Task: estimate the DFT-r2SCAN result for the V_Ge (q = 0) defect in Hf3Ge2 in P4/mbm (supercell of 30 atoms).
Answer: electronic density of states near the Fermi level (within about 0.4 eV) 0.650 states/eV per atom

Task: estimate the DFT-PBEsol result for Mg3CdZn4O8 in R-3m.
Answer: m_e* 0.22 m₀

Q: What does DFT-PBEsol give for the (001) C49-titanium disilicide surface (5.3 Å thick layer)?
A: The work function is 4.53 eV.
Experimentally, TiSi2 (Fddd) has a work function of 4 eV.

Q: What does GW (G0W0 from PBE) give for Al4Sb3As in P-43m?
A: The calculated band gap E_g is 1.40 eV.